Computed values

KBrO$_3$ (11-20) covered by MgF$_2$ (100)
functional: r2SCAN+rVV10
work of separation: 0.571 J/m²
shortest distance across: 2.13 Å
interface dipole: 2.27 eV

Fm-3m Na2Se(111) on F-43m InP(110)
functional: r2SCAN+rVV10
work of separation: 0.370 J/m²
shortest distance across: 2.67 Å
interface dipole: -1.90 eV

BeSe (111)A covered by SrMg$_2$N$_2$ (0001), lattice match 2
functional: r2SCAN+rVV10
work of separation: 2.17 J/m²
shortest distance across: 1.65 Å
interface dipole: -1.91 eV

CoSi on a CdS (10-10) substrate
functional: r²SCAN
interface energy: 1.69 J/m²

I-42d ZnSnAs2(110) on P63/mmc MoS2(0001)
functional: r2SCAN+rVV10 with HSE06 band edges
valence offset (film less substrate): 0.495 eV
conduction offset (film less substrate): -0.308 eV

Ge$_2$Sb$_2$Te$_5$ (0001)/CaMg$_2$N$_2$ (0001) interface
functional: r2SCAN+rVV10 with HSE06 band edges
valence offset (film less substrate): 0.141 eV
conduction offset (film less substrate): -2.83 eV

TaNi$_2$ (110)/WSe$_2$ (0001)
functional: r2SCAN+rVV10 with HSE06 band edges
remark: this method failed a lab check: a barrier's change between two metals on one substrate
electron barrier: 0.593 eV
hole barrier: 0.822 eV

Mn3Fe3Ga2 [P-4m2]
functional: r²SCAN
net magnetic moment: 0.9 μB per atom

AgIn$_5$Se$_8$ (001) covered by hexagonal NbN (10-10)
functional: r2SCAN+rVV10
shortest distance across: 2.28 Å
interface dipole: 0.0766 eV

SnO$_2$ (100) covered by CdF$_2$ (110), lattice match 2
functional: r2SCAN+rVV10
work of separation: 1.27 J/m²
shortest distance across: 2.01 Å
interface dipole: -2.07 eV

Zn$_3$V on top of a-SiO$_2$
functional: r²SCAN
remark: a learned potential made the glass
effective work function: 4.03 eV
work function of the parted electrode: 4.32 eV
unrelaxed work of separation: 0.175 J/m²

SnO/MoSeTe vdW heterojunction
functional: HSE06 with r2SCAN's spin-orbit shift
theoretical lower sheet's gap: 1.59 eV
theoretical upper sheet's gap: 3.96 eV

Sc$_7$Si$_2$Te$_2$ [Imm2, orthorhombic]
functional: r²SCAN
volume: 22 Å³ per atom

hexagonal La (0001)/hexagonal BN (0001)
functional: r2SCAN+rVV10 with HSE06 band edges
remark: this method failed a lab check: a barrier's change between two metals on one substrate
electron barrier: 1.34 eV
hole barrier: 4.18 eV

CdSnAs$_2$ (110) covered by NbGe$_2$ (10-10)
functional: r2SCAN+rVV10
remark: this method failed a lab check: work of separation
work of separation: 1.57 J/m²

Sr$_3$Al$_2$As$_4$ [C2/c, monoclinic]
functional: r2SCAN+rVV10
theoretical least direct gap: 1.48 eV

FeSe$_2$ (101) covered by InN (11-20)
functional: r2SCAN+rVV10
work of separation: 1.21 J/m²
shortest distance across: 2.33 Å
interface dipole: -0.291 eV

SrAgP (10-10) covered by FeRh (100)
functional: r2SCAN+rVV10
shortest distance across: 2.31 Å
interface dipole: -0.0737 eV

Er2AlSi3 [Pnma]
functional: r²SCAN
volume: 20 Å³ per atom

cubic CdSe (110) covered by LiGa (110), lattice match 2
functional: r2SCAN+rVV10
shortest distance across: 2.49 Å
interface dipole: -0.264 eV

Ti6AlSn [P-6m2], partner: Zn(0001), face: (0 0 1)
functional: a learned potential, on a structure that it relaxed and DFT didn't
work of adhesion to Zn(0001) by a learned potential, on a structure that it relaxed and DFT didn't: 2.53 J/m²
wetting ratio with Zn(0001) by a learned potential, on a structure that it relaxed and DFT didn't: 2.102

B3 MgS
functional: r2SCAN+rVV10
net magnetic moment: 0.0 μB per atom

ScAl$_3$N$_4$ (010) [wurtzite (11-20)]/Al$_5$C$_3$N (0001) interface
functional: r2SCAN+rVV10 with HSE06 band edges
valence offset (film less substrate): -1.11 eV
conduction offset (film less substrate): 1.62 eV

Cmcm FeAl6(100) on F-43m ScNiBi(110)
functional: r2SCAN+rVV10
shortest distance across: 2.41 Å
interface dipole: 0.0709 eV

R-3m GaGeTe(0001) on P-421m BaSe3(101), fit 2
functional: r2SCAN+rVV10 with HSE06 band edges
valence offset (film less substrate): 0.523 eV
conduction offset (film less substrate): -0.531 eV

CuScO$_2$ (11-20) covered by BaSrTi$_2$O$_6$ (110) [perovskite (100)]
functional: r2SCAN+rVV10
work of separation: 1.68 J/m²
shortest distance across: 1.93 Å
interface dipole: 1.04 eV

AlAs (110)/Ca$_3$BiN (110) interface
functional: r2SCAN+rVV10 with HSE06 band edges
valence offset (film less substrate): -1.91 eV
conduction offset (film less substrate): -0.634 eV

Cu (111)/WO$_3$ (−101) interface
functional: r2SCAN+rVV10
spacing: 1.44 Å

R-3 ZnPtF6(01-12) on P212121 Ag2GeO3(010)
functional: r2SCAN+rVV10 with HSE06 band edges
valence offset (film less substrate): -2.57 eV
conduction offset (film less substrate): 0.463 eV

CaMg$_2$As$_2$ (0001) covered by ScAl$_3$ (111)
functional: r2SCAN+rVV10
remark: this method failed a lab check: work of separation
work of separation: 0.987 J/m²

P-4m2 AlGaAs2(112) [zincblende (110)] on Fd-3m Si(100), fit 4
functional: r2SCAN+rVV10
shortest distance across: 2.32 Å
interface dipole: -0.149 eV

Ga$_{0.875}$In$_{0.125}$As/AlP$_{0.875}$As$_{0.125}$ heterostructure on GaAs(001)
functional: HSE06 + SOC
electron barrier from the first layer into the second: -0.130 eV
hole barrier from the first layer into the second: 0.905 eV
theoretical first layer's gap: 1.09 eV
theoretical second layer's gap: 1.86 eV